PBEsol ΔSCF on r2SCAN+rVV10 geometries gives a surface Ru atom (bonded to 6 Al and 4 Ru, and to C and O of the adsorbate; level with the adsorbate-free surface's top heavy atom) beside intact adsorbed acetone on bare RuAl(110) surface (areal coverage of 1.00 per square nanometer) (remark: its lab check passed, but had no case like this) a core-level Ru 3d5/2 binding-energy shift (relative to the substrate's own line) of 0.47 eV.